{"compound": "NiAl₅", "space_group": "P3̄m1", "system": "(101̄0) surface, film 9.8 angstroms in thickness", "method": "hybrid DFT (HSE06)", "work function [eV]": 4.05}
{"compound": "Ag₂Cu₃", "space_group": "I4/mmm", "method": "DFT-PBEsol", "remark": "without LO-TO splitting", "highest zone-center phonon frequency [cm⁻¹]": 234}
{"compound": "Hf₂TiO₆", "space_group": "P4₂/mnm", "system": "(001) surface, film 14.0 angstroms in thickness", "method": "r²SCAN+D3(BJ)", "ionization potential [eV]": 4.95}
{"compound": "Cs₂CuBrCl₆", "space_group": "I4/mmm", "system": "I_{Br}, sublattice concentration 1/4", "method": "hybrid DFT (HSE06)", "calculated widest gap near the Fermi level [eV]": 1.432}
{"compound": "BiSb₃P₄S₄", "space_group": "P1", "method": "r²SCAN+D3(BJ)", "formation energy [eV per atom]": -0.10}
{"compound": "RbNa₅As₂", "space_group": "P3m1", "method": "DFT (LDA)", "calculated band gap [eV]": 0.00}
{"compound": "Mg₅Sc₃", "space_group": "Cmmm", "system": "Vac_{Sc}× (14-fold site), 32-atom simulation cell", "method": "DFT (r2SCAN)", "density of states within about 0.4 eV of the Fermi level [states/eV per atom]": 0.824}
{"compound": "Ti₄CuAl₃", "space_group": "R3m", "system": "(112̄0) surface, film 5.7 angstroms in thickness", "method": "hybrid DFT (HSE06)", "remark": "doubtful: the cells may differ in a second way, such as a distortion that only some of them made, so their differences needn't come from the stated change", "density of states within about 0.2 eV of the Fermi level [states/eV per atom]": 0.425}
{"compound": "GdBiO₃", "space_group": "Cm", "system": "Vac_{Gd}×, 30-atom simulation cell, with respect to the elemental phases", "method": "SevenNet-0 (machine-learned potential)", "formation energy [eV]": 10.68}
{"compound": "LaY2IrO7", "space_group": "Cmcm", "method": "hybrid DFT (HSE06)", "remark": "doubtful", "calculated band gap [eV]": 0.98}
{"compound": "Hf₃Au₂CuAl₃", "space_group": "P6̄2m", "system": "(101̄0) surface, film 17.5 angstroms in thickness", "method": "optPBE-vdW", "work function [eV]": 4.24}
{"compound": "Sr₂Ag₂In", "space_group": "C2/c", "method": "PET-MAD-S 1.6 (machine-learned potential)", "volume [Å³ per atom]": 28.5}